Simulation summary

When the band of the bend of OH bonded to Si (mixed with the Si-O stretch of OH bonded to Si; motion of the slab's own bonds; the higher in wavenumber of 2 such; 2 modes per cell) at the reacting site after the step O-SiMe3* + AlCl3 → O-AlCl2* + SiMe3Cl (earlier: SiMe3(NMe2) binds at O-H and loses NMe2 as HNMe2) on α-cristobalite SiO2(101) with 4.9 single silanols per nm² (1.6 nm² cell) is calculated with rev-vdW-DF2 (remark: not checked against measurements; the product may have lower forms), the integrated IR absorption intensity per cell, polarised along the surface normal is 6.4 km/mol.
We ran hybrid DFT (HSE06) on Si on Al's site near the interface of Al2O3 on Si(001) (3.6 Å into the amorphous Al2O3 from interface 2, the lower (001) face of Si against Al2O3, at a site bonded to 4 O, Fermi level at the VBM of Si, against Si and fcc Al) (remark: one site in one model; includes a wider rearrangement of the stack; a hybrid's energy for a metal is a doubtful reference; not checked against measurements) and found that its ΔEf, charge state +1 is -0.57 eV.
We ran r2SCAN+rVV10 on a polar Pca2_1 HfO2(001) slab between the (110) faces of two molybdenum electrodes shorted together (8 cation planes thick, bcc Mo strained to fit the film, abrupt single-domain model, polarization counted from cubic fluorite, with 1 O removed for each outermost cation at its top interface, polarized toward the top interface, planes counted from the interface that the polarization points away from) (remark: not checked against measurements) and found that its mean QTAIM charge of the cations in cation plane 1 is 2.42 e, its mean QTAIM charge of the cations in cation plane 2 is 2.66 e, its mean QTAIM charge of the cations in cation plane 3 is 2.66 e, its mean QTAIM charge of the cations in cation plane 4 is 2.66 e, its mean QTAIM charge of the cations in cation plane 5 is 2.66 e and its mean QTAIM charge of the cations in cation plane 6 is 2.65 e.
When the gas-phase reaction AlMeCl2(thf) → AlMeCl2 + THF (thf: tetrahydrofuran) is calculated with a collision-limit estimate on ωB97M(2)//PBE0-D3(BJ) (remark: not checked against measurements), the upper-limit estimate of log10(k∞ / s⁻¹) at T = 200 °C is 4.7, the upper-limit estimate of log10(k∞ / s⁻¹) at T = 300 °C is 7.2 and the upper-limit estimate of log10(k∞ / s⁻¹) at T = 400 °C is 8.9.
We ran PBEsol on HSE06 geometries on Ag on Si's site in 3C-SiC (F-43m) (3C polytype, charge -1, spin 1, about C3v symmetry) and found that its total spin-up minus spin-down population of the Ag atoms is 0.32 electrons, its total spin-up minus spin-down population of the C atoms is 1.47 electrons and its total spin-up minus spin-down population of the Si atoms is 0.21 electrons.
We ran optB88-vdW on rev-vdW-DF2 geometries on an ordered monolayer of the alcohol C10H5F17O (R-OH → RO* + H*, R = 1H,1H,2H,2H-perfluorodecyl, H* on a surface anion) on uncovered β-Ga2O3 (010) surface (coverage 2.91 molecules nm⁻², 2 per surface cell) (remark: not checked against measurements; the uncoated surface has a lower, rebuilt form) and found that its monolayer formation energy per molecule from the uncoated substrate and the vapor (negative values favorable) is -3.18 eV.
We ran HISS on Si dangling bond with two Si and one O back bonds near the Si(001)/HfSiO4 interface (0.7 Å into the Si from interface 1, the upper (001) face of Si against HfSiO4, total charge 0, reaction: Si-H + H′2 → Si-H′ + HH′) (remark: one path at one site in one model; the products have a lower arrangement; the same calculation in HSE06 missed its lab check) and found that its reverse reaction barrier is 2.09 eV and its EFS − EIS is 0.15 eV.
We ran r2SCAN+rVV10//rev-vdW-DF2 on the reaction SiH3CH3* → SiH2CH3* + H* on Si-terminated IrSi(011) (axes b < a < c) precovered with 2.5 CH2CHCH2 per nm² (1.57 nm² cell) (remark: not checked against measurements) and found that its reaction energy with each species adsorbed separately is -2.35 eV.
We ran ωB97M-V/SMD//B3LYP-D4 on the second intermediate for Si-N bond breaking in wet etching of silicon nitride by aqueous H2PO4⁻ (cluster model Si(NH2)F2-N(SiH3)2) (3 further explicit waters, etchant at 1 mol/L, associative path; at this point: adduct) and found that its WBI of the Si–N bond to the leaving group is 0.77, its IAO partial charge of the central Si is 1.90 e, its q_IAO(leaving N) is -1.31 e and its Wiberg bond order of the new Si–O bond is 0.68.
We ran r2SCAN+rVV10//rev-vdW-DF2 on SiIOH* dissociating to OH* + SiI* on Mo/Si-terminated tetragonal MoSi2 (110) (remark: the same calculation in rev-vdW-DF2 missed its lab check) and found that its intrinsic activation energy of the surface step, from the adsorbed reactant is 1.14 eV.
We ran PBEsol on rescaled r2SCAN geometries on a freestanding [100]-oriented nanowire, 0.45 nm in diameter, of titanium disilicide (Cmcm, no. 63) (wire stoichiometry TiSi3, 4 atoms in the 1D unit cell, temperature 300 K, axial current flow) (remark: not checked against measurements; partly reconstructed from the ideal cut) and found that its G_ball (ΔEF = -0.2 eV) is 1.55 G₀, its G_ball (ΔEF = -0.1 eV) is 1.27 G₀, its G_ball (ΔEF = +0.1 eV) is 2.42 G₀ and its G_ball (ΔEF = +0.2 eV) is 2.47 G₀.
When Ga on Al's site next to interstitial O in alpha-Al2O3 (R-3c) (charge +1, spin 1/2, about C1 symmetry, nucleus: O with 1 O at 1.32 Å and 1 Al at 1.77 Å, part of the defect and with the most spin) is calculated with hybrid DFT (HSE06), the integrated p spin density inside the atomic PAW sphere is 0.469 electrons.
We ran rev-vdW-DF2 on Hf(cyclo[CCHCHCHCH])(NH)Cl adsorbed on Hf/N-terminated HfN(100) and found that its longest carbon-carbon bond length in the adsorbate is 1.46 angstrom, its length of the Hf–Cl bond in the adsorbed state is 2.51 angstrom and its length of the Hf–N bond in the adsorbed state is 1.99 angstrom.
When a Ga atom (bonded to 4 O at 1.82 to 1.91 Å) in amorphous mixed oxide of indium, gallium and zinc in the atomic proportions 1:4:1 (quenched, defect-free, sample ID 8) is calculated with HSE06 on r2SCAN geometries (remark: such values missed their lab check; a learned potential made the glass), the gallium-71 quadrupolar coupling C_Q is 16.0 MHz.
When the reaction In(tfac)* + F* + Htfac(g) → In(tfac)2* + HF(g) (tfac = trifluoroacetylacetonate) at a top In atom (originally bonded to 6 F) on (01-12)-oriented InF3 surface (cell area 1.17 nm²) is calculated with r2SCAN+rVV10 (remark: not checked against measurements; a state may be metastable), the energy change on ligand uptake is 0.10 eV.
We ran r2SCAN+rVV10 on the reaction Sr(NH3)* + 2 F* → Sr vacancy + SrF2(NH3)(g) at a top Sr atom (originally bonded to 7 F) on (111)-oriented SrF2 surface (cell area 1.29 nm²) (remark: not checked against measurements) and found that its etch product desorption energy is 6.48 eV.